Calculated properties

a-Si3N4 surface bearing 4.3 NH2 groups and 4.3 NH groups per nm², reaction C3H8Cl2NSi* + H* → C3H9Cl2NSi at a full inhibitor layer of trichloro(propyl)silane (bound by Si(nPr)Cl3 + H* → SiC3H7Cl2* + HCl; 2.6 per nm²), 1.16 nm² of surface per supercell | transition-state theory on optB88-vdW//r2SCAN+rVV10 (remark: r2SCAN+rVV10 missed its lab check on layers' densities and losses; its edge-sharing tetrahedra may be unusually reactive; one patch of a glass that a learned potential made; other bonds change too; the slab has a lower form) | decadic logarithm of the reverse reaction rate constant, k in s⁻¹, at 250 °C: 6.1 | Arrhenius activation energy of the gaseous product's desorption step, 250 °C: 1.07 eV | log10 of the desorption rate constant of the gaseous product in s⁻¹ at 250 °C: 7.9
bare Ge(100), with buckled dimers (p(2×2)), N atom (in N2, which has no bond to the surface; bonded to N; one of 2 alike) of reacted N2O (split into N2 (with no bond to the surface) and O (on Ge)), coverage 0.78 per nm² | r2SCAN on r2SCAN+rVV10 geometries (remark: other products may be lower; less sure, as electrons probably drifted into a level that the hole pulls down; a charge-transfer final state, so the main line may lie higher) | final-state partial charge on N from Bader analysis, including the charge of the core hole: -0.61 e | screening electrons gained by the adsorbate with the core hole (Bader count, which overstates charge transfer): 0.72
reaction Ru(C6H6)(chd)* → Ru(chd)* + C6H6* on Ru(0001) precovered with 5.0 O per nm², 1.59 nm² cell, chd: 1,3-cyclohexadiene | rev-vdW-DF2 (remark: this method missed its lab check on clean surfaces' barriers; DFT didn't follow the whole path; the saddle is mainly another motion than the bond's breaking) | intrinsic activation energy of the surface step, from the adsorbed reactant: 1.26 eV
amorphous H12Si108 (a-Si:H, 10 at.% H), reaction Si-H + H2 → Si-H + H2 of one molecule with one Si-H bond, at one 1.5 Å bond picked for a low transition state, with the attacked Si bonded to 1 H and 3 Si, and the leaving H to 1 Si | PBE0-D3(BJ) on r2SCAN+rVV10 geometries (remark: barely checked against measurements; a learned potential made the glass; other bonds change too; some cells of the glass have a lower form; probably about 0.2 eV too low, to judge by coupled cluster on molecules; the highest of 2 saddles; a higher saddle may lie on the way) | energy of the activated complex relative to the free gas and the bare glass: 1.91 eV
clean (100)-oriented TiN surface, reaction MeSH → CH3S* + H* (by C-H scission, with the H going to the surface's N; MeSH = methanethiol), 1.16 nm² of surface per supercell | rev-vdW-DF2//r2SCAN+rVV10 (remark: r2SCAN+rVV10 missed its lab check on barriers) | barrier height measured from the adsorbed state: 1.25 eV | E_TS − E(separated reactants): 0.53 eV
amorphous In2O3, In atom (bonded to 6 O; 2.51 Å from the defect) at interstitial H (charge -1; as a hydroxyl; nearest metals In at 2.4 Å, In at 2.5 Å, In at 2.6 Å, In at 2.8 Å and In at 3.1 Å) | HSE06 on r2SCAN geometries (remark: such values missed their lab check, which had only other elements; a learned potential made the glass; the structure isn't a minimum in HSE06; metals trap two of the electrons, and in HSE06 such forms are almost never as stable as charge +1; includes a lasting rearrangement of the glass) | ¹¹⁵In nuclear quadrupole coupling constant (C_Q): 209 MHz
the gas-phase reaction ZrCl(NH2)3 → Zr(NH2)3 + Cl | PBE0-D3(BJ) (remark: not checked against measurements) | BDE_298: 502.6 kJ mol⁻¹ | ΔS(298 K, 1 bar) for the reaction: 130 J/(mol K)
Ti substituting for Al at the coincidence interface of NiAl(110) with O-terminated α-quartz SiO2(0001), one solute atom per 1.74 nm², matched at 15:8 surface cells, rotated by 30°, SiO2 strained by 2.9% and 0.8% | r2SCAN meta-GGA (remark: not checked against measurements; an idealized interface, with no sites tried inside the SiO2; the partner has distorted) | impurity segregation energy at the most favourable site with respect to a substitutional lattice site in bulk NiAl (negative = exothermic): -1.06 eV
the gas-phase dissociation GaPhCl2⁺ → GaPhCl⁺ + Cl | ωB97M-V//ωB97X-D3(BJ) (remark: not checked against measurements) | dissociation energy (T = 0 K): 1.90 eV
polar orthorhombic (Pca21) Hf0.5Zr0.5O2 with La on 6.25% of the cation sites and compensating vacancies on 1.56% of the O sites, (111) film at -2% biaxial strain, one quasi-random Hf15Zr15La2O63 cell, uniform polarization reversal with oxygen crossing the cation planes, through Pbcm | r2SCAN+rVV10 | average relative displacement of anions and cations on polarization reversal: 0.658 Å | path-averaged Z* per anion: -2.04 e
Rh [Fm-3m], interstitial F at the coherent twin boundary on (111) | r2SCAN meta-GGA (remark: not checked against measurements) | E_seg at the most favorable fault site, negative for attraction to the fault: -0.028 eV
scandium atom replacing molybdenum in a free-standing 2H-MoSe2 monolayer | r2SCAN+rVV10 (remark: such values missed their lab check) | (-/2-) defect level above the top of the valence band: 1.60 eV | (-/2-) defect level below the bottom of the conduction band: -0.03 eV | vacuum-referenced (-1/-2) charge transition level: -3.98 eV
clean (001) surface of C54-type TiSi2, full inhibitor layer of butylphosphonic acid (bound by BuPO3H2 → PC4H10O3* + H*), 1.57 nm² slab cell, inhibitor loading 3.8 molecules/nm² | optB88-vdW//r2SCAN+rVV10 (remark: r2SCAN+rVV10 missed its lab check on layers' densities and losses; sensitive to the site; the slab has a lower form) | mean ΔE_r per molecule: -3.17 eV | reaction energy for re-adsorption of the most weakly bound molecule: -2.54 eV
amorphous In-Ga-Zn-O (In:Ga:Zn = 2:3:1), In atom (with a share of the trapped electrons; neighbours O at 2.14, 2.18, 2.26 and 2.56 Å; nearest metal Ga at 2.63 Å; 1.39 Å from the defect) at an O vacancy (charge 0; the missing O was bonded to 1 In and 2 Ga; nearest metals In at 1.4 Å, Ga at 2.0 Å, Ga at 2.5 Å, Zn at 3.5 Å and Ga at 3.5 Å) | LAK ΔSCF on r2SCAN geometries (remark: not checked against measurements; a learned potential made the glass) | In 3d core-level shift (CLS) from the mean In binding energy in the pristine film: -0.57 eV
amorphous InGaZnO4, O atom (neighbours Ga at 1.84 Å (which has 4 O), Ga at 1.89 Å (5 O), In at 2.14 Å (6 O)), defect-free, quenched sample 7, 1 eV broadening, energy scale calibrated to ZnO's measured peak | r2SCAN with a full core hole (remark: such values missed their lab check; a learned potential made the glass) | O K-edge absorption onset at a cross section of 0.25 Mb: 532.68 eV | center of mass of the O K-edge XAS spectrum between 528 and 548 eV: 538.59 eV | location of the 1st of 3 maxima in the O K-edge absorption cross-section: 535.5 eV | E_peak (O K-edge XAS, 2nd of 3 peaks): 538.2 eV | E_peak (O K-edge absorption, peak 3 of 3): 541.6 eV
amorphous indium-gallium oxide (3:1 In:Ga), O atom (bonded to 4 In; 3.04 Å from the defect) at an O vacancy holding one H (charge -1; as H on metal; the missing O was bonded to 3 In and 1 Ga; nearest metals Ga at 1.3 Å, In at 1.7 Å, In at 2.6 Å, In at 2.6 Å and In at 3.7 Å) | LAK on r2SCAN geometries (remark: such values missed their lab check; a learned potential made the glass; metals trap two of the electrons, and in HSE06 such forms are almost never as stable as charge +1) | C_Q (e²qQ/h) of ¹⁷O: 1.80 MHz
clean (010) face of orthorhombic NiSi (Pnma, shortest axis b), surface Si atom (bonded to 4 Ni and Si, and to F of the adsorbate; 0.1 Å above the adsorbate-free surface's top heavy atom) beside reacted CF3 (split into CF2 (on Si) and F (on Si)), adsorbed at a surface density of 0.89 × 10¹⁴ per cm² | RPBE ΔSCF on r2SCAN+rVV10 geometries (remark: its lab check passed, but had no case like this; the thin slab distorts; the surface is metastable, as it has a lower form; other products may be lower) | E_B(Si 2p3/2) (E_F = 0, calibrated to one experimental line): 100.02 eV | Si 2p3/2 core-level shift with respect to the substrate line: 0.34 eV
CuS2 [Pa-3], r²SCAN geometry | HSE06 hybrid DFT | G/A (ballistic) across (001): 0.540 ×10¹⁵ S/m² | G/A (ballistic) across (110): 0.580 ×10¹⁵ S/m² | G/A (ballistic) across (111): 0.607 ×10¹⁵ S/m²
freestanding (111)-oriented nonpolar Pbcn HfO2 thin film with a thickness of 2 cation layers, indexed with a = 4.9 Å, b = 5.7 Å, c = 5.2 Å, no adsorbates | one-shot HSE06 on r2SCAN+rVV10 orbitals and geometries (remark: this method missed its lab check; the k-mesh can miss a band edge) | ionization energy from the bulk VBM averaged over both surfaces: 8.20 eV
H interstitial near the amorphous HfO2/amorphous InGa3Zn2O8 interface, distance to interface 1 = 4.9 Å, in a-InGa3Zn2O8, CN(O) = 1 at q = +1, CN(Ga) = 1 and CN(Zn) = 1 at q = -1 | HSE06 hybrid DFT (remark: one site in one model; a charge may be bound only by the small cell) | integrated spin density in charge state 0: 1 Bohr magnetons | shortest bond length of the H atom, to Zn, charge state 0: 1.721 Å | IAO charge of the H atom, charge state 0: -0.10 e | highest Hirshfeld atomic spin density, on H, q = 0: 0.28 Bohr magnetons
vacuum-separated ZrO2 (110) slab containing 8 cation layers and constructed from the monoclinic structure (space group P21/c), both in-plane lattice parameters strained by -3%, bare faces | r2SCAN+rVV10 (remark: this method missed its lab check) | relative change in interlayer spacing from the bulk value for cation layers 1 and 2 (layer 1 at the surface, mean of the two faces): -14.8 % | relative change in interlayer spacing from the bulk value for cation layers 2 and 3 (layer 1 at the surface, mean of the two faces): 7.5 % | relative change in interlayer spacing from the bulk value for cation layers 3 and 4 (layer 1 at the surface, mean of the two faces): -5.0 % | relative change in interlayer spacing from the bulk value for cation layers 4 and 5 (layer 1 at the surface, mean of the two faces): 3.0 %
amorphous In-Ga-Zn-O (In:Ga:Zn = 4:2:3), O atom (bonded to 4 In; 2.87 Å from the defect) at an O vacancy holding one H (charge +1; as H on metal; the missing O was bonded to 2 In and 1 Zn; nearest metals In at 2.0 Å, Zn at 2.1 Å, In at 2.1 Å, Ga at 3.5 Å and In at 3.5 Å) | r2SCAN meta-GGA (remark: such values missed their lab check; a learned potential made the glass) | C_Q (e²qQ/h) of ¹⁷O: 2.45 MHz | quadrupolar asymmetry parameter η_Q: 0.17
adsorbed Cu 6-mer on O-modified Mo(110) (2×1 adlayer, θ = 1/2, threefold-coordinated sites), most stable structure located, not reacted with the substrate | r2SCAN+rVV10 (remark: this method missed its lab check; a larger cell may hold a lower, longer shape; rests on an intact structure that is metastable against reacting with the surface) | dissociation energy into adsorbed 4-atom and 2-atom clusters: 0.37 eV
Cu2O(100) with 5.6 bridging OH/nm² (model of native copper oxide), reaction O-[C3H9Si]* + Ru(EtCp)2 → O-Ru(EtCp)* + [C3H9Si]EtCp (Ru(EtCp)2 = bis(ethylcyclopentadienyl)ruthenium) at a full inhibitor layer of (dimethylamino)trimethylsilane (bound by SiMe3(NMe2) + H* → SiC3H9* + C2H7N; 2.8 per nm²), less one molecule per cell,, cell footprint 1.43 nm², gas pressure set to 10 Pa | transition-state theory on optB88-vdW//r2SCAN+rVV10 (remark: not checked against measurements; from a constrained structure, not a true saddle; the final products' energy is unknown; with estimated vibrations) | log10(net TOF / s⁻¹) at 150 °C, without competing reactions: -50.8 | log10(net TOF / s⁻¹) at 250 °C, without competing reactions: -41.3 | log10(net TOF / s⁻¹) at 350 °C, without competing reactions: -34.9
gas-phase reaction Ge(CH2Ph)Cl3 → GeCl3 + CH2Ph | PBE0-D3(BJ) | BDE_298: 264.7 kJ mol⁻¹ | ΔS(298 K, 1 bar) for the reaction: 186 J/(mol K)
gas-phase dissociative electron attachment e⁻ + PH2(SiMe3) → PH2⁻ + SiMe3 | r2SCAN-D4//ωB97X-D3(BJ) (remark: not checked against measurements) | E_th (thermochemical, 0 K): 1.89 eV
gaseous S(OH)⁻, singlet, anion of: hydroxosulfur | ωB97X-D3(BJ) | distance between the sulfur and oxygen atoms: 1.764 Å
amorphous In-Ga-Zn-O (In:Ga:Zn = 1:1:4), H atom (of a hydroxyl; nearest O at 1.004 and 1.72 Å; its O has Ga at 1.92 Å (which has 4 O), Zn at 2.09 Å (4 O), Zn at 2.14 Å (4 O)) at interstitial H (charge +1; as a hydroxyl; nearest metals Ga at 2.5 Å, Zn at 2.5 Å, Zn at 2.5 Å, Zn at 2.6 Å and Zn at 2.9 Å) | LAK on r2SCAN geometries (remark: such values missed their lab check, which had only other elements; a learned potential made the glass) | ²H quadrupole coupling constant C_Q: 0.185 MHz | quadrupolar asymmetry parameter η_Q: 0.02
gas-phase dissociation Ru(EtCp)Me → RuMe + EtCp | PBE0-D3(BJ)//ωB97X-D3(BJ) (remark: not checked against measurements) | energy required to break the bond at T = 0 K: 3.75 eV
bare Ir(111), C atom (bonded to 2 H and 2 C) of intact adsorbed EtCOOH, coverage 0.98 per nm² | r2SCAN on r2SCAN+rVV10 geometries | atoms-in-molecules (AIM) charge on C in the ground state: 0.03 e
gas-phase EI fragmentation pathway TeH(CF3) + e⁻ → [TeH]⁺ + CF3 + 2e⁻ | r2SCAN-D4//ωB97X-D3(BJ) (remark: not checked against measurements) | E_th (thermochemical, 0 K): 11.08 eV
Si27C18O45H54 model of organosilicate glass (SiCOH) with a methyl-to-silicon ratio of 2:3, reaction Si-CH3 + HBr → Si-Br + CH4 of one molecule with one Si-CH3 bond, at one 1.83 Å bond picked for a low transition state, with the attacked Si bonded to 3 O and 1 C, and the leaving C to 3 H and 1 Si at angles of 110°, 110° and 113° to the bond, before the molecule comes | r2SCAN+rVV10 (remark: the glass is a bond-switching model) | QTAIM charge of the attacked Si center: 3.16 e | Bader charge q(C) of the leaving atom: -0.77 e